Task: estimate the PBEsol + Boltzmann transport result for hcp Ru(11-20) with 7.5 C atoms per nm², deposited at random and annealed (mean of 2 samples, 80 Å² surface cell) (remark: the same calculation in r2SCAN missed its lab check).
Answer: 1 − p, with p the Fuchs specularity parameter (0 for specular reflection) 0.822, surface-scattering contribution to the resistivity–thickness product per surface, thick-film limit, averaged over current directions 6.35 μΩ cm nm, resistivity increase due to surface scattering times film thickness, per surface, for thick films carrying current along [0001] 3.58 μΩ cm nm and resistivity increase due to surface scattering times film thickness, per surface, for thick films carrying current along [11̄00] 9.14 μΩ cm nm

Task: estimate the PBEsol + Boltzmann transport result for (110) surface of CsCl-type NiAl after random deposition of 4.3 Cl atoms per nm² and annealing (averaged over 2 configurations, surface cell area 93 Å²) (remark: the same calculation in r2SCAN missed its lab check on pure metals).
Answer: 1 − p, with p the Fuchs specularity parameter (0 for specular reflection) 0.629, surface-scattering contribution to the resistivity–thickness product per surface, thick-film limit, averaged over current directions 8.65 μΩ cm nm, resistivity increase due to surface scattering times film thickness, per surface, for thick films carrying current along [001] 7.06 μΩ cm nm and resistivity increase due to surface scattering times film thickness, per surface, for thick films carrying current along [11̄0] 10.24 μΩ cm nm

Task: estimate the PBEsol + Boltzmann transport result for L12 Al3Li(111) with one adsorbed Cl atom per cell (111 Å² surface cell) (remark: the same calculation in r2SCAN missed its lab check on pure metals).
Answer: 1 − p, with p the Fuchs specularity parameter (0 for specular reflection) 0.702, dρ/d(1/t) per surface in the thick-film limit 9.92 μΩ cm nm, cross section for diffuse scattering per defect 1.8 Å² and added resistivity × thickness versus the clean surface, scaled to one defect per nm² 0.25 μΩ cm nm

Task: estimate the LAK + Boltzmann transport result for Si-terminated MnP-type NiSi(001) roughened by 0.5 monolayer of its own atoms on random lattice sites (mean of 2 samples, cut with its top layer 0.59 Å above the next (Ni) layer, 103 Å² surface cell) (remark: the same calculation in r2SCAN missed its lab check on pure metals; the bare face reconstructs in this cell).
Answer: 1 − p, with p the Fuchs specularity parameter (0 for specular reflection) 0.629, surface-scattering contribution to the resistivity–thickness product per surface, thick-film limit, averaged over current directions 11.28 μΩ cm nm, resistivity increase due to surface scattering times film thickness, per surface, for thick films carrying current along [010] 15.95 μΩ cm nm and resistivity increase due to surface scattering times film thickness, per surface, for thick films carrying current along [100] 6.66 μΩ cm nm

Task: estimate the r²SCAN + Boltzmann transport result for fcc Ir(100) with a thin SiOCH capping layer generated by melt-quench (layer coverage 47 nm⁻², mean over 2 configurations, surface supercell area 118 Å²) (remark: this method missed its lab check; a learned potential made the layer).
Answer: 1 − p, with p the Fuchs specularity parameter (0 for specular reflection) 0.614 and dρ/d(1/t) per surface in the thick-film limit 4.55 μΩ cm nm

Q: What does r²SCAN + Boltzmann transport give for D022 Al3Ti(112) with 16.4 O atoms per nm², deposited at random and annealed (averaged over 2 configurations, surface cell area 110 Å²) (remark: this method missed its lab check on pure metals)?
A: The 1 − p, with p the Fuchs specularity parameter (0 for specular reflection) is 0.839, the surface-scattering contribution to the resistivity–thickness product per surface, thick-film limit, averaged over current directions is 21.18 μΩ cm nm, the resistivity increase due to surface scattering times film thickness, per surface, for thick films carrying current along [111̄] is 24.82 μΩ cm nm and the resistivity increase due to surface scattering times film thickness, per surface, for thick films carrying current along [11̄0] is 17.54 μΩ cm nm.

Task: estimate the LAK + Boltzmann transport result for fcc Cu(111) with one adsorbed Ta atom per cell (89 Å² surface cell) (remark: the same calculation in r2SCAN missed its lab check; a lower electronic state was found but not used).
Answer: 1 − p, with p the Fuchs specularity parameter (0 for specular reflection) 0.739, dρ/d(1/t) per surface in the thick-film limit 8.68 μΩ cm nm, cross section for diffuse scattering per defect 47.5 Å² and added resistivity × thickness versus the clean surface, scaled to one defect per nm² 5.57 μΩ cm nm

Q: What does PBEsol + Boltzmann transport give for fcc Rh(100) with one adsorbed H atom per cell (116 Å² surface cell) (remark: the same calculation in r2SCAN missed its lab check)?
A: The 1 − p, with p the Fuchs specularity parameter (0 for specular reflection) is 0.422, the dρ/d(1/t) per surface in the thick-film limit is 2.83 μΩ cm nm, the cross section for diffuse scattering per defect is 4.8 Å² and the added resistivity × thickness versus the clean surface, scaled to one defect per nm² is 0.32 μΩ cm nm.

Q: What does PBEsol + Boltzmann transport give for Si-terminated fluorite NiSi2(111) roughened by 0.75 monolayer of its own atoms on random lattice sites (avg. of 2 samples in a 151 Å² surface cell, top layer to next (Ni) layer 0.78 Å as cut) (remark: the same calculation in r2SCAN missed its lab check on pure metals)?
A: The 1 − p, with p the Fuchs specularity parameter (0 for specular reflection) is 0.725 and the dρ/d(1/t) per surface in the thick-film limit is 20.55 μΩ cm nm.

Q: What does PBEsol + Boltzmann transport give for bcc W(100) with a single C adatom per supercell (slab supercell with a 161 Å² surface area per side) (remark: the same calculation in r2SCAN missed its lab check; the bare face reconstructs in this cell)?
A: The 1 − p, with p the Fuchs specularity parameter (0 for specular reflection) is 0.667, the dρ/d(1/t) per surface in the thick-film limit is 11.54 μΩ cm nm, the cross section for diffuse scattering per defect is 30.1 Å² and the added resistivity × thickness versus the clean surface, scaled to one defect per nm² is 5.20 μΩ cm nm.

Q: What does LAK + Boltzmann transport give for MnP-type NiSi(010) with a thin melt-quenched Al₂O₃ cap (layer coverage 48 nm⁻², mean over 2 configurations, surface supercell area 114 Å²) (remark: the same calculation in r2SCAN missed its lab check on pure metals; a learned potential made the layer)?
A: The 1 − p, with p the Fuchs specularity parameter (0 for specular reflection) is 0.916, the surface-scattering contribution to the resistivity–thickness product per surface, thick-film limit, averaged over current directions is 19.92 μΩ cm nm, the resistivity increase due to surface scattering times film thickness, per surface, for thick films carrying current along [100] is 15.71 μΩ cm nm and the resistivity increase due to surface scattering times film thickness, per surface, for thick films carrying current along [001] is 24.13 μΩ cm nm.

Task: estimate the LAK + Boltzmann transport result for fcc Al(111) with one adsorbed Si atom per cell (111 Å² surface cell) (remark: the same calculation in r2SCAN missed its lab check).
Answer: 1 − p, with p the Fuchs specularity parameter (0 for specular reflection) 0.629, dρ/d(1/t) per surface in the thick-film limit 6.08 μΩ cm nm, cross section for diffuse scattering per defect 16.7 Å² and added resistivity × thickness versus the clean surface, scaled to one defect per nm² 1.62 μΩ cm nm

Q: What does PBEsol + Boltzmann transport give for Si-terminated C49 ZrSi₂(110) with a flat, clean surface (termination whose next layer down is (Zr) at a depth of 0.52 Å, minimal surface unit cell) (remark: the same calculation in r2SCAN missed its lab check on pure metals; a lower electronic state was found but not used)?
A: The 1 − p, with p the Fuchs specularity parameter (0 for specular reflection) is 0.711, the surface-scattering contribution to the resistivity–thickness product per surface, thick-film limit, averaged over current directions is 38.78 μΩ cm nm, the resistivity increase due to surface scattering times film thickness, per surface, for thick films carrying current along [001] is 22.18 μΩ cm nm, the resistivity increase due to surface scattering times film thickness, per surface, for thick films carrying current along [11̄0] is 55.58 μΩ cm nm, the diffuse scattering fraction 1 - p before relaxation (0 for specular scattering) is 0.694 and the dρ/d(1/t) per surface in the thick-film limit for specularity parameter p = 0 is 54.54 μΩ cm nm.

Task: estimate the PBEsol + Boltzmann transport result for fcc Ir(111) with an ordered (1×1) H monolayer (minimal surface repeat unit) (remark: the same calculation in r2SCAN missed its lab check; the layer's order was imposed; the layer has no moiré or disorder to scatter from).
Answer: 1 − p, with p the Fuchs specularity parameter (0 for specular reflection) 0.474 and dρ/d(1/t) per surface in the thick-film limit 2.78 μΩ cm nm

Q: What does LAK + Boltzmann transport give for I4/mmm Pt2Si(112) with 14.6 O atoms per nm², deposited at random and annealed (averaged over 2 configurations, surface cell area 137 Å²) (remark: the same calculation in r2SCAN missed its lab check on pure metals)?
A: The 1 − p, with p the Fuchs specularity parameter (0 for specular reflection) is 0.876, the surface-scattering contribution to the resistivity–thickness product per surface, thick-film limit, averaged over current directions is 26.25 μΩ cm nm, the resistivity increase due to surface scattering times film thickness, per surface, for thick films carrying current along [111̄] is 24.38 μΩ cm nm and the resistivity increase due to surface scattering times film thickness, per surface, for thick films carrying current along [11̄0] is 28.07 μΩ cm nm.

Q: What does r²SCAN + Boltzmann transport give for Pmmn Cu3Al(100) with a flat, clean surface (92 Å² surface cell, with the a axis shorter than b) (remark: this method missed its lab check on pure metals)?
A: The 1 − p, with p the Fuchs specularity parameter (0 for specular reflection) is 0.105, the surface-scattering contribution to the resistivity–thickness product per surface, thick-film limit, averaged over current directions is 1.76 μΩ cm nm, the resistivity increase due to surface scattering times film thickness, per surface, for thick films carrying current along [001] is 1.38 μΩ cm nm, the resistivity increase due to surface scattering times film thickness, per surface, for thick films carrying current along [010] is 2.14 μΩ cm nm, the diffuse scattering fraction 1 - p before relaxation (0 for specular scattering) is 0.104 and the dρ/d(1/t) per surface in the thick-film limit for specularity parameter p = 0 is 16.73 μΩ cm nm.

Task: estimate the PBEsol + Boltzmann transport result for bcc Mo(111) with a single F adatom per supercell (slab supercell with a 155 Å² surface area per side) (remark: the same calculation in r2SCAN missed its lab check).
Answer: 1 − p, with p the Fuchs specularity parameter (0 for specular reflection) 0.967, dρ/d(1/t) per surface in the thick-film limit 10.88 μΩ cm nm, cross section for diffuse scattering per defect 1.9 Å² and added resistivity × thickness versus the clean surface, scaled to one defect per nm² 0.21 μΩ cm nm

Q: What does r²SCAN + Boltzmann transport give for F adatom on CsCl-type RuSi(110), one per surface cell (slab supercell with a 96 Å² surface area per side) (remark: this method missed its lab check on pure metals; a wider cell would probably scatter more)?
A: The 1 − p, with p the Fuchs specularity parameter (0 for specular reflection) is 0.357, the surface-scattering contribution to the resistivity–thickness product per surface, thick-film limit, averaged over current directions is 11.72 μΩ cm nm, the resistivity increase due to surface scattering times film thickness, per surface, for thick films carrying current along [001] is 7.30 μΩ cm nm, the resistivity increase due to surface scattering times film thickness, per surface, for thick films carrying current along [11̄0] is 16.32 μΩ cm nm, the cross section for diffuse scattering per defect is 8.1 Å² and the added resistivity × thickness versus the clean surface, scaled to one defect per nm² is 2.64 μΩ cm nm.

Task: estimate the PBEsol + Boltzmann transport result for Al-terminated θ-CuAl2(100) with a flat, clean surface (termination whose next layer down is (Al) at a depth of 1.09 Å, minimal surface unit cell) (remark: the same calculation in r2SCAN missed its lab check on pure metals; the bare face reconstructs in a wider cell).
Answer: 1 − p, with p the Fuchs specularity parameter (0 for specular reflection) 0.343, surface-scattering contribution to the resistivity–thickness product per surface, thick-film limit, averaged over current directions 4.85 μΩ cm nm, resistivity increase due to surface scattering times film thickness, per surface, for thick films carrying current along [001] 3.47 μΩ cm nm, resistivity increase due to surface scattering times film thickness, per surface, for thick films carrying current along [010] 6.22 μΩ cm nm, diffuse scattering fraction 1 - p before relaxation (0 for specular scattering) 0.372 and dρ/d(1/t) per surface in the thick-film limit for specularity parameter p = 0 14.14 μΩ cm nm

Task: estimate the r²SCAN + Boltzmann transport result for Si-terminated C54 TiSi2(111) with a flat, clean surface (cut with its top layer 0.33 Å above the next (Ti) layer, primitive surface cell, with a the shortest axis and c the longest) (remark: this method missed its lab check on pure metals).
Answer: 1 − p, with p the Fuchs specularity parameter (0 for specular reflection) 0.478, surface-scattering contribution to the resistivity–thickness product per surface, thick-film limit, averaged over current directions 11.65 μΩ cm nm, resistivity increase due to surface scattering times film thickness, per surface, for thick films carrying current along [11̄0] 12.11 μΩ cm nm, added resistivity times thickness per surface of a thick film (current perpendicular to [1-10]) 11.19 μΩ cm nm, diffuse scattering fraction 1 - p before relaxation (0 for specular scattering) 0.489 and dρ/d(1/t) per surface in the thick-film limit for specularity parameter p = 0 24.38 μΩ cm nm

Q: What does PBEsol + Boltzmann transport give for flat (100) face of LaSi₂ in the ThSi₂ structure, with no adatoms or overlayer (minimal surface repeat unit) (remark: the same calculation in r2SCAN missed its lab check on pure metals; a lower electronic state was found but not used)?
A: The 1 − p, with p the Fuchs specularity parameter (0 for specular reflection) is 0.478, the surface-scattering contribution to the resistivity–thickness product per surface, thick-film limit, averaged over current directions is 12.80 μΩ cm nm, the resistivity increase due to surface scattering times film thickness, per surface, for thick films carrying current along [010] is 8.32 μΩ cm nm, the resistivity increase due to surface scattering times film thickness, per surface, for thick films carrying current along [001] is 17.25 μΩ cm nm, the diffuse scattering fraction 1 - p before relaxation (0 for specular scattering) is 0.513 and the dρ/d(1/t) per surface in the thick-film limit for specularity parameter p = 0 is 26.77 μΩ cm nm.

Q: What does r²SCAN + Boltzmann transport give for C54 TiSi2(001) under a thin melt-quenched SiC layer (layer of 45 atoms per nm², mean of 2 samples, 157 Å² surface cell, with a the shortest axis and c the longest) (remark: this method missed its lab check on pure metals; a learned potential made the layer; the bare face reconstructs in this cell)?
A: The 1 − p, with p the Fuchs specularity parameter (0 for specular reflection) is 0.786, the surface-scattering contribution to the resistivity–thickness product per surface, thick-film limit, averaged over current directions is 12.91 μΩ cm nm, the resistivity increase due to surface scattering times film thickness, per surface, for thick films carrying current along [100] is 14.28 μΩ cm nm and the resistivity increase due to surface scattering times film thickness, per surface, for thick films carrying current along [010] is 11.52 μΩ cm nm.

Task: estimate the r²SCAN + Boltzmann transport result for D022 Al3Ti(112) under a thin melt-quenched SiO2 layer (layer coverage 38 nm⁻², mean over 2 configurations, surface supercell area 110 Å²) (remark: this method missed its lab check on pure metals; a learned potential made the layer).
Answer: 1 − p, with p the Fuchs specularity parameter (0 for specular reflection) 0.917, surface-scattering contribution to the resistivity–thickness product per surface, thick-film limit, averaged over current directions 23.16 μΩ cm nm, resistivity increase due to surface scattering times film thickness, per surface, for thick films carrying current along [111̄] 27.58 μΩ cm nm and resistivity increase due to surface scattering times film thickness, per surface, for thick films carrying current along [11̄0] 18.75 μΩ cm nm

Task: estimate the LAK + Boltzmann transport result for thin melt-quenched TiN film on hcp Ru(101̄1) (44 at./nm² overlayer, 2-sample average, termination with as-cut d12 = 0.34 Å, surface cell A = 105 Å²) (remark: the same calculation in r2SCAN missed its lab check; a learned potential made the layer; so thin a layer can crystallize, which makes the result depend on the cell).
Answer: 1 − p, with p the Fuchs specularity parameter (0 for specular reflection) 0.859, surface-scattering contribution to the resistivity–thickness product per surface, thick-film limit, averaged over current directions 7.73 μΩ cm nm, resistivity increase due to surface scattering times film thickness, per surface, for thick films carrying current along [12̄10] 7.62 μΩ cm nm and resistivity increase due to surface scattering times film thickness, per surface, for thick films carrying current along [101̄2̄] 7.83 μΩ cm nm